Within MACE-MPA-0 (machine-learned potential), the Mg-Sn-Bi compound MgSnBi2 (space group Pmmn) is found to have an energy of formation of -0.03 eV per atom. Within mBEEF, Pb3S2Te (space group P-3m1) (P-3m1 chemical order, 17% hetero-pairs) (remark: doubtful: it includes the strain energy of another functional's geometry) is found to have an energy of formation of -0.49 eV per atom. Within DFT-LDA, ZrSiC2 (space group Pmm2) (remark: doubtful: it includes the strain energy of another functional's geometry) is found to have an energy of formation of 0.36 eV per atom. the Hf-Ti-Nb-Pb compound HfTiNbPb (space group P4mm) was studied in N12, where its energy of formation equals -0.07 eV per atom. Al3Ga4Sb3As4 (space group Imm2) was studied in r2SCAN meta-GGA, where its energy of formation equals -0.38 eV per atom. the chromium titanium tantalum carbide CrTiTaC3 (space group Imm2) was studied in RPA@PBEsol (remark: doubtful: it includes the strain energy of another functional's geometry), where its energy of formation equals -0.50 eV per atom. Within vdW-DF2, Ru3Ir2NiAl2 (space group P4/mmm) (remark: doubtful: it includes the strain energy of another functional's geometry) is found to have an energy of formation of -0.17 eV per atom. SrCuBr4 (space group I4/mcm) was studied in r2SCAN meta-GGA, where its energy of formation equals -1.49 eV per atom. Zr2Ni3Cu3 (space group R32) was studied in SCAN+rVV10 (remark: doubtful: it includes the strain energy of another functional's geometry), where its energy of formation equals -0.32 eV per atom. the Hf-Ru-Ni compound Hf3Ru2Ni (space group I4/mmm) (I4/mmm chemical order, 67% hetero-pairs) was studied in HSE06 hybrid DFT (remark: doubtful: it includes the strain energy of another functional's geometry), where its energy of formation equals -0.74 eV per atom. Nb2WAl (space group P4/mmm) was studied in PET-MAD-S 1.6 (machine-learned potential), where its energy of formation equals -0.14 eV per atom. Mg2SiSe4 (space group P-3m1) was studied in HSE06 hybrid DFT, where its energy of formation equals -1.02 eV per atom. Within RPA@r2SCAN, the aluminum lead tantalum oxide AlPb2TaO6 (space group Fm-3m) (remark: doubtful: it includes the strain energy of another functional's geometry) is found to have an energy of formation of -2.45 eV per atom. Within SevenNet-0 (machine-learned potential), Al4GaB3As8 (space group Cm) is found to have an energy of formation of -0.12 eV per atom. Within optB88-vdW, Nb3Cr (space group P4/mmm) (remark: doubtful: it includes the strain energy of another functional's geometry) is found to have an energy of formation of 0.06 eV per atom. Within r2SCAN meta-GGA, the Ba-Co-Bi compound BaCoBi2 (space group Cmcm) (remark: doubtful: it includes the strain energy of another functional's geometry) is found to have an energy of formation of -0.35 eV per atom.